[RPBE] Pd9Te4 (P2_1/c), (10-1) facet, slab: large: OOH adsorption energy using the revised PBE functional of Hammer, Hansen and Nørskov = 4.12 eV